Ge segregant at the Σ11 (113)[1-10] STGB in fcc Rh, areal solute density 1/0.84 nm⁻² | r2SCAN (remark: only its sign was checked against measurements) | Rice-Wang change in the work of separation per solute atom (negative if embrittling) (solute left where the cleavage finds it): -0.98 eV | change in the work of separation per area (solute left where the cleavage finds it): -0.19 J/m²
aqueous-phase process [Ru(H2O)6]²⁺ + C10H12N2O8⁴⁻ → [Ru(C10H12N2O8)(H2O)]²⁻ + 5 H2O, ligand, in any protonation state: ethylenediaminetetraacetate | PBE0-D3(BJ)/SMD//B3LYP-D4 with 12 explicit outer waters (remark: the same calculation in ωB97M-V/SMD missed its lab check; the method's mean absolute error on like measurements is 3.3 log units; a structure keeps a stray imaginary mode) | log10 of the binding constant at 25 °C: 44.5
gas-phase dissociation SiCl3(hmds) → SiCl2(hmds) + Cl, hmds: bis(trimethylsilyl)amido | ωB97M-V//ωB97X-D3(BJ) (remark: not checked against measurements) | bond dissociation energy at 0 K: 4.76 eV
uncovered hexagonal La2O3(0001), band of the antisymmetric deformation of CH3 bonded to N (mixed with the umbrella of CH3 bonded to N; 4 modes per cell) at the reacting site after the step SiMe3(NMe2) → SiMe3* + NMe2*, cell covering 1.2 square nanometres | rev-vdW-DF2 (remark: not checked against measurements; the product may have lower forms) | infrared intensity (per cell, field normal to the surface): 0.9 km/mol
amorphous In-Ga oxide (In:Ga = 1:5), O atom (bonded to 3 Ga; 2.83 Å from the defect) at an O vacancy with one H 2.8 Å away (charge -1; as H on metal; the missing O was bonded to 3 Ga; the metals nearest to the vacant site are Ga at 1.5 Å, Ga at 1.7 Å, Ga at 2.2 Å, Ga at 3.2 Å and Ga at 3.3 Å) | LAK on r²SCAN geometries (remark: such values missed their lab check; a learned potential made the glass; metals trap two of the electrons, and in HSE06 such forms are almost never as stable as charge +1) | quadrupole coupling C_Q of ¹⁷O: 4.91 MHz
CoSi2 (Fm-3m, #225), free-standing [110] NW (diameter 1.94 nm), 89-atom Co30Si59 repeat unit | r2SCAN | mean change in bond length on relaxing from the ideal cut: -0.7 % | largest distance between nuclei across the wire: 18.7 Å
In2O3 in the amorphous state, In atom (bonded to 6 O; 3.88 Å from the defect) at an O vacancy holding one H (charge +1; as H on metal; the missing O was bonded to 4 In; nearest metals In at 2.0 Å, In at 2.1 Å, In at 2.2 Å, In at 2.9 Å and In at 3.5 Å) | LAK on r²SCAN geometries (remark: such values missed their lab check, which had only other elements; a learned potential made the glass) | quadrupole coupling C_Q of ¹¹⁵In: -184 MHz
o-ZrO2 (Pca2₁, polar), (101)-oriented film under 0% epitaxial (biaxial) strain, coherent switching by the shift-across (SA) path through Pbcm | r²SCAN+rVV10 | mean travel of the anions relative to the cations: 0.694 Å | effective charge of an anion over its travel: -2.02 e
polar orthorhombic (Pca21) ZrO2 with Ba on 6.25% of the cation sites and Nb on 12.5% of the cation sites, zero stress, single Zr26Nb4Ba2O64 SQS, single domain, axis 1 ∥ long axis, axis 3 ∥ P (fluorite reference) | r²SCAN+rVV10 (remark: not checked against measurements) | piezoelectric constant d33: -1.6 pm/V | piezoelectric constant d31: -5.6 pm/V | piezoelectric constant d32: -5.5 pm/V | piezoelectric constant d15: -4.7 pm/V | piezoelectric constant d24: 8.1 pm/V | piezoelectric constant d33,f of a clamped film (along c): -5.08 pm/V
a-In–Ga–Zn–O with cation ratio In:Ga:Zn = 2:1:2, O atom (neighbours Ga at 1.89 Å (which has 5 O), Zn at 2.07 Å (3 O), Zn at 2.07 Å (4 O), Zn at 2.12 Å (5 O), Zn at 2.32 Å (4 O); 3.16 Å from the defect) at an O vacancy (charge 0; the missing O was bonded to 1 Ga and 3 Zn; nearest metals Zn at 1.2 Å, Ga at 1.9 Å, Zn at 2.3 Å, Zn at 2.6 Å and Zn at 3.6 Å) | LAK ΔSCF on r²SCAN geometries (remark: not checked against measurements; a learned potential made the glass) | core-level O 1s binding-energy shift (relative to its element's mean in the defect-free film): 0.00 eV
α-cristobalite SiO2(101) surface with 4.9 single silanols/nm², etch step (*O)3SiBr + HF(g) → (*O)3SiF + HBr(g) (HF replacing Br), computational cell spanning 1.63 nm² in the surface plane | rev-vdW-DF2//r²SCAN+rVV10 (remark: not checked against measurements) | adsorption energy before reaction (negative if bound): -0.57 eV
single Ir adatom at a B-type step on Ir(111) with Ni in every other edge site | PBEsol (remark: the same calculation in r2SCAN+rVV10 missed its lab check on barriers; the adatom is metastable, as it's lower once it enters or rearranges the surface; the added element's arrangement is assumed) | barrier for descending the step by exchange, from its upper edge: 0.554 eV | Ehrlich-Schwoebel barrier by exchange (descent saddle less terrace saddle): -0.151 eV